According to rev-vdW-DF2, Al(CH3)3 adsorbed on Rh(111) precovered with 3.0 CH3 per nm² (1.01 nm² cell) (remark: the search may have missed a lower arrangement of the layer) has a d_min(Al–Rh), adsorbate Al to surface Rh of 2.45 Å, a d_min(C–Rh), adsorbate C to surface Rh of 2.16 Å and a max. Al-C bond length (adsorbate) of 2.37 Å.